Calculated properties

Compound; Symmetry; System; Functional; Remark; Voronoi spin population of the atom [electrons]
4H-SiC; P63mc; Cl on C's site next to Ti on Si's site, 4H polytype, charge +1, spin 1, on the quasi-cubic site of C and the quasi-cubic site of Si, about Cs symmetry, nucleus: Si with 3 C at 1.83 to 1.84 Å and 2 Si at 2.61 to 2.62 Å, 4.14 Å from the atom with the most spin; DD-PBE0 on HSE06 geometries; the ground state is unsure; 0.344
monoclinic HfO2; -; W–vacancy complex (W_{Hf}–V_{O}), charge 0, spin 1, on the O site with 4 Hf at a mean 2.20 Å, about C1 symmetry, nucleus: Hf with 6 O at 2.06 to 2.19 Å, 3.32 Å from the atom with the most spin; r²SCAN on HSE06 geometries; -; -0.001